| formula | symmetry | theory | result |
|---|---|---|---|
| TiRhPt<sub>2</sub> | No. 123 | r2SCAN | α<sub>sol</sub> (flat surface) 38 %; localized surface plasmon resonance quality factor −ε<sub>1</sub>/ε<sub>2</sub> at 633 nm 0.00; optical reflectivity at a wavelength of 633 nm 64 %; daylight transmittance at a film thickness of 10 nm 8 %; variation of reflectance R with polarisation at 633 nm 0 points; average interband ε<sub>2</sub> from 800 to 2500 nm 31.3 |
| SrCu2Ge2 | I4/mmm | r2SCAN | α<sub>sol</sub> (flat surface) 44 %; localized surface plasmon resonance quality factor −ε<sub>1</sub>/ε<sub>2</sub> at 555 nm 0.00; optical reflectivity at a wavelength of 555 nm 38 %; daylight transmittance at a film thickness of 10 nm 39 %; variation of reflectance R with polarisation at 555 nm 14 points; ratio of the second-largest to the largest principal plasma energy 0.79 |
| ThAsS | No. 129 | r²SCAN+rVV10 | α<sub>sol</sub> (flat surface) 49 %; localized surface plasmon resonance quality factor −ε<sub>1</sub>/ε<sub>2</sub> at 633 nm 0.00; optical reflectivity at a wavelength of 633 nm 32 %; daylight transmittance at a film thickness of 200 nm 0.0 %; variation of reflectance R with polarisation at 633 nm 2 points; ratio of the second-largest to the largest principal plasma energy 1 |
| Li2Hg3PbBi4 | Pmmm | r²SCAN+rVV10 | α<sub>sol</sub> (flat surface) 15 %; localized surface plasmon resonance quality factor −ε<sub>1</sub>/ε<sub>2</sub> at 633 nm 2.11; optical reflectivity at a wavelength of 633 nm 86 %; daylight transmittance at a film thickness of 10 nm 25 %; variation of reflectance R with polarisation at 633 nm 7 points; ratio of the second-largest to the largest principal plasma energy 0.81 |
| CaHgPb<sub>2</sub> | No. 123 | r2SCAN | α<sub>sol</sub> (flat surface) 19 %; localized surface plasmon resonance quality factor −ε<sub>1</sub>/ε<sub>2</sub> at 532 nm 1.44; optical reflectivity at a wavelength of 532 nm 75 %; daylight transmittance at a film thickness of 10 nm 30 %; variation of reflectance R with polarisation at 532 nm 15 points; ratio of the second-largest to the largest principal plasma energy 0.91 |
| ThNiSi<sub>2</sub> | No. 63 | r2SCAN | α<sub>sol</sub> (flat surface) 43 %; localized surface plasmon resonance quality factor −ε<sub>1</sub>/ε<sub>2</sub> at 633 nm 0.01; optical reflectivity at a wavelength of 633 nm 55 % |
| Sr2Mg2Hg | I4/mmm | r2SCAN | α<sub>sol</sub> (flat surface) 26 %; localized surface plasmon resonance quality factor −ε<sub>1</sub>/ε<sub>2</sub> at 633 nm 1.32; optical reflectivity at a wavelength of 633 nm 74 %; daylight transmittance at a film thickness of 10 nm 38 %; variation of reflectance R with polarisation at 633 nm 8 points; ratio of the second-largest to the largest principal plasma energy 1 |
| LiNiSb | No. 215 | r2SCAN | α<sub>sol</sub> (flat surface) 41 %; localized surface plasmon resonance quality factor −ε<sub>1</sub>/ε<sub>2</sub> at 633 nm 0.77; optical reflectivity at a wavelength of 633 nm 57 %; daylight transmittance at a film thickness of 10 nm 56 %; variation of reflectance R with polarisation at 633 nm 0 points; average interband ε<sub>2</sub> from 800 to 2500 nm 29.8 |
| YCdSb | No. 129 | r2SCAN | α<sub>sol</sub> (flat surface) 47 %; localized surface plasmon resonance quality factor −ε<sub>1</sub>/ε<sub>2</sub> at 555 nm 0.00; optical reflectivity at a wavelength of 555 nm 46 %; daylight transmittance at a film thickness of 10 nm 27 %; variation of reflectance R with polarisation at 555 nm 6 points |
| AcSn<sub>4</sub> | No. 65 | r2SCAN | α<sub>sol</sub> (flat surface) 23 %; localized surface plasmon resonance quality factor −ε<sub>1</sub>/ε<sub>2</sub> at 532 nm 0.94; optical reflectivity at a wavelength of 532 nm 74 %; daylight transmittance at a film thickness of 10 nm 17 %; variation of reflectance R with polarisation at 532 nm 2 points; ratio of the second-largest to the largest principal plasma energy 0.98 |
| Hg<sub>9</sub>Se | No. 166 | r²SCAN+rVV10 | α<sub>sol</sub> (flat surface) 31 %; localized surface plasmon resonance quality factor −ε<sub>1</sub>/ε<sub>2</sub> at 633 nm 0.54; optical reflectivity at a wavelength of 633 nm 65 % |
| MgPd<sub>4</sub>Al<sub>3</sub> | No. 229 | r2SCAN | α<sub>sol</sub> (flat surface) 24 %; localized surface plasmon resonance quality factor −ε<sub>1</sub>/ε<sub>2</sub> at 633 nm 3.62; optical reflectivity at a wavelength of 633 nm 85 %; daylight transmittance at a film thickness of 10 nm 67 %; variation of reflectance R with polarisation at 633 nm 0 points |
| SrCaPd | No. 62 | r2SCAN | α<sub>sol</sub> (flat surface) 40 %; localized surface plasmon resonance quality factor −ε<sub>1</sub>/ε<sub>2</sub> at 633 nm 0.92; optical reflectivity at a wavelength of 633 nm 64 %; daylight transmittance at a film thickness of 10 nm 48 % |
| Ni<sub>2</sub>AlSi<sub>3</sub> | No. 224 | r2SCAN | α<sub>sol</sub> (flat surface) 46 %; localized surface plasmon resonance quality factor −ε<sub>1</sub>/ε<sub>2</sub> at 250 nm 0.02; optical reflectivity at a wavelength of 250 nm 47 %; daylight transmittance at a film thickness of 10 nm 30 % |
| BaCu<sub>5</sub>AgP<sub>2</sub> | No. 123 | r²SCAN+rVV10 | α<sub>sol</sub> (flat surface) 51 %; localized surface plasmon resonance quality factor −ε<sub>1</sub>/ε<sub>2</sub> at 633 nm 0.00; optical reflectivity at a wavelength of 633 nm 46 % |
| LiMg<sub>2</sub>In<sub>2</sub> | No. 71 | r2SCAN | α<sub>sol</sub> (flat surface) 22 %; localized surface plasmon resonance quality factor −ε<sub>1</sub>/ε<sub>2</sub> at 300 nm 2.63; optical reflectivity at a wavelength of 300 nm 80 %; daylight transmittance at a film thickness of 10 nm 16 %; variation of reflectance R with polarisation at 300 nm 10 points; ratio of the second-largest to the largest principal plasma energy 0.91 |